First-principles data

According to RPBE, a single Ti adatom on Ni(111) under 1.5% of biaxial tension (remark: not checked against measurements) has a lowest hopping diffusion barrier of 0.128 eV.
At the DFT-PBEsol level, a Bi adatom on Ir(100) (remark: the same calculation in r2SCAN+rVV10 missed its lab check on barriers) shows a lowest hopping diffusion barrier of 0.966 eV.